Calculated properties

Formula  Space group  System  Method  Remark  Result
interstitial H near the interface of Al2O3 on Al0.25Ga0.75N(0001)  -  3.8 Å into the amorphous Al2O3 from interface 1, the Ga face, (0001), of Al0.25Ga0.75N against Al2O3, bonded to 1 O at charge +1, bonded to 2 Al at charge -1  DFT-HSE06  one site in one model; one charge is only metastable; its depth differs with its charge; this method missed its lab check; includes rebonding  vertical level above valence band of Al0.25Ga0.75N (charge 0 to +1) 0.04 eV; relaxation energy after the vertical transition (charge 0 to +1) 4.58 eV; mass-weighted displacement ΔQ between the charge states (+1/0) 4.0 amu^½ Å
hydroxylated (-111) face of monoclinic-phase HfO2 with singly coordinated OH at 2.3 nm⁻² and bridging OH at 2.3 nm⁻²  -  band of the O-H stretch of OH bonded to Hf (one mode per cell) at the reacting site before the step O-H* + Hf(OMe)4 → O-Hf(OMe)3* + MeOH, cell area 1.3 nm²  r²SCAN+rVV10  such values missed their lab check in r2SCAN+rVV10  harmonic wavenumber 3809 cm-1; anharmonic wavenumber (Morse estimate) 3623 cm-1; harmonic wavenumber with D in place of H 2772 cm-1
4H-SiC  P63mc  vacancy of Si next to interstitial H, 4H polytype, charge 0, spin 3/2, on the hexagonal site of Si, about C3v symmetry, nucleus: Si with 4 C at 1.88 to 1.89 Å, 4.61 Å from the atom with the most spin, mean of 3 alike  PBEsol on HSE06 geometries  a state with opposed spins is lower; not HSE06's ground state; the isotropic part lacks core polarization  isotropic ²⁹Si hyperfine coupling a -1.69 MHz; axial ²⁹Si hyperfine coupling b (A∥ = a + 2b) -0.53 MHz
freestanding 10-cation-layer (-201) slab cleaved from bulk C2/m β-Ga2O3  -  Miller indices referred to a 12.2 × 3.0 × 5.8 Å cell, clean surface  one-shot HSE06 on r²SCAN+rVV10 orbitals and geometries  this method missed its lab check; the k-mesh can miss a band edge  ionisation energy (from the bulk band edge, mean of both faces) 9.21 eV
rock salt AlN with Be on 4.17% of the cation sites and O on 4.17% of the anion sites  -  stress-free, one quasi-random Al46Be2N46O2 cell  DFT (LDA)  not checked against measurements  lattice constant a 4.003 Å
MgCu2-type SrAl2  Fd-3m  cell and coordinates from the r²SCAN meta-GGA  DFT-PBEsol  -  mean Fermi velocity 7.15 ×10⁵ m/s
amorphous phase of In-Ga-Zn-O with 2:1:2 cation stoichiometry  -  O atom (bonded to 3 In and 1 Zn; 3.10 Å from the defect) at an O vacancy holding one H (charge -1; as H on metal; the missing O was bonded to 3 In; nearest metals In at 2.1 Å, In at 2.1 Å, In at 2.2 Å, Ga at 3.3 Å and In at 3.3 Å)  DFT-r2SCAN  such values missed their lab check; a learned potential made the glass; metals trap two of the electrons, and in HSE06 such forms are almost never as stable as charge +1  quadrupole coupling C_Q of ¹⁷O -2.34 MHz; field-gradient asymmetry η 0.21
antipolar Pbca Hf0.5Zr0.5O2 co-doped with 6.25% Al and 3.12% Ce on the cation sublattice and charge-compensated by 1.56% vacancies on the O sublattice  -  zero pressure, one Zr15Hf14Al2CeO63 SQS  HSE06 on r²SCAN+rVV10 geometries  not checked against measurements  highest filled level relative to the polar Pca21 phase's (aligned at the anions) -0.09 eV; lowest empty level relative to the polar Pca21 phase's (aligned at the anions) 0.17 eV
Rh2Si  Pnma  interstitial O atom (O_i)  DFT-r2SCAN  not checked against measurements  formation energy relative to that of O's most stable site (extreme Rh-rich limit, where a native defect costs no energy) 0.76 eV; formation energy relative to that of O's most stable site (extreme Si-rich limit, where a native defect costs no energy) 1.15 eV; formation energy relative to that of O's most stable site (chemical potentials midway between their two extremes) 0.46 eV
polar orthorhombic (space group No. 29, Pca2_1) HfO2 containing W on 12.5% of cation sites and compensating cation-site vacancies on 6.25% of cation sites  -  zero pressure, one Hf26W4O64 SQS  DFT-HSE06  the cell is held, and may deform if free  mean static permittivity (at fixed strain) 25.9; static permittivity along the long axis a (at fixed strain) 20.8; static permittivity along b (at fixed strain) 26.4; static permittivity along the polar axis c (at fixed strain) 30.4
formation of NH3 and InBrCl2(H2O) from HBr and InCl2(NH2)(H2O) in aqueous solution  -  1 M undissociated species in pure water, implicit solvent only  DLPNO-CCSD(T)/CBS//B3LYP-D4 plus ωB97M-V/SMD solvation  checked against only a few measurements  Gibbs energy of reaction at 25 °C -51.7 kJ/mol
tetragonal (P42/nmc) Hf0.5Zr0.5O2 with Y on 12.5% of the cation sites and compensating vacancies on 3.12% of the O sites  -  clamped to the polar phase's (001) plane at -2% biaxial strain, in its own lowest orientation, one quasi-random Hf14Zr14Y4O62 cell  DFT-r2SCAN  the same calculation in r2SCAN+rVV10 missed its lab check; the tetragonal cell is distorted, and is tetragonal only on average  mean static permittivity (at fixed strain) 30.3; static permittivity normal to the film (at fixed strain, with its fourfold axis along the film's normal) 23.3; lowest principal static permittivity (at fixed strain) 23.1; middle principal static permittivity (at fixed strain) 32.2; highest principal static permittivity (at fixed strain) 35.4
clean copper (111) surface  -  ordered monolayer of the alcohol C4H10O (R-OH → RO* + ½ H2, R = butyl), 2-molecule cell, 5.21 molecules/nm²  r²SCAN+rVV10 on rev-vdW-DF2 geometries  this kind of calculation missed its lab check; such changes were mostly too negative  change in work function on coating -1.63 eV
CH2CHCCH/Ru(10-15)  -  -  rev-vdW-DF2  this method missed its lab check  adsorption energy (negative if bound) -4.18 eV; formation energy (against CH4(g) and H2(g)) 2.72 eV
Si dangling bond (backed by two Si and one Ge) with added Cl near the interface of HfO2/SiO2 on Si0.75Ge0.25(001) strained to Si  -  0.5 Å beneath interface 1 in Si0.75Ge0.25, upper (001) Si0.75Ge0.25–SiO2 interface  DFT-HSE06  one site in one model; the site was built around H, so may be tight; a lower structure may be missing; not checked against measurements  passivation reaction energy (negative if exothermic) exchanging atoms with Cl2 molecules (Fermi level at mid-gap of Si0.75Ge0.25) -2.74 eV; passivation reaction energy (negative if exothermic) from HCl, releasing 1/2 H2 (Fermi level at mid-gap of Si0.75Ge0.25) -1.76 eV
single Hf adatom on a free-standing pristine 1T-TiS2 monolayer  -  at the transition state for crossing the sheet  r²SCAN+rVV10  the spin state depends on the k-mesh  Hirshfeld moment of Hf 0.09 μB; net spin moment 0.87 μB